GGA-PBEsol run on isolated Cu adatom at the B-type step (triangular microfacet) on Ti(0001) (remark: the same calculation in r2SCAN+rVV10 missed its lab check on barriers) finished: terrace migration energy for hopping, upper terrace = 0.009 eV, ledge diffusion barrier, hopping at the foot of the step = 0.134 eV, activation energy for hopping down over the step edge, starting at the upper edge = 0.883 eV, Ehrlich–Schwoebel barrier for hopping (step-descent saddle energy minus terrace saddle energy) = 0.919 eV, exchange barrier for interlayer transport down the step, measured from the upper-edge site = 0.249 eV, Ehrlich-Schwoebel (ES) barrier, exchange mechanism, as descent saddle minus terrace saddle = 0.285 eV
RPBE run on isolated Pd adatom at the B-type step (triangular microfacet) on Rh(111) (remark: the same calculation in r2SCAN+rVV10 missed its lab check on barriers) finished: terrace migration energy for hopping, upper terrace = 0.125 eV, ledge diffusion barrier, hopping at the foot of the step = 0.505 eV, activation energy for hopping down over the step edge, starting at the upper edge = 0.484 eV, Ehrlich–Schwoebel barrier for hopping (step-descent saddle energy minus terrace saddle energy) = 0.377 eV, exchange barrier for interlayer transport down the step, measured from the upper-edge site = 0.634 eV, Ehrlich-Schwoebel (ES) barrier, exchange mechanism, as descent saddle minus terrace saddle = 0.528 eV
r2SCAN+rVV10 run on a single Mg adatom at a B step (with a triangular microfacet) of Ru(0001) (remark: this method missed its lab check on barriers; the slab's magnetism may be an artefact) finished: terrace migration energy for hopping, upper terrace = 0.070 eV, ledge diffusion barrier, hopping at the foot of the step = 0.258 eV, activation energy for hopping down over the step edge, starting at the upper edge = 0.655 eV, Ehrlich–Schwoebel barrier for hopping (step-descent saddle energy minus terrace saddle energy) = 0.744 eV
GGA-PBEsol run on single Pd adatom at an A step (with a square microfacet) of Re(0001) (remark: the same calculation in r2SCAN+rVV10 missed its lab check on barriers) finished: terrace migration energy for hopping, upper terrace = 0.357 eV, ledge diffusion barrier, hopping at the foot of the step = 0.829 eV, activation energy for hopping down over the step edge, starting at the upper edge = 0.579 eV, Ehrlich–Schwoebel barrier for hopping (step-descent saddle energy minus terrace saddle energy) = 0.226 eV, exchange barrier for interlayer transport down the step, measured from the upper-edge site = 0.856 eV, Ehrlich-Schwoebel (ES) barrier, exchange mechanism, as descent saddle minus terrace saddle = 0.503 eV